DFT results

Li2InAlSe3S (space group Cm) was studied in r2SCAN, where its average volume per atom equals 24 Å³ per atom.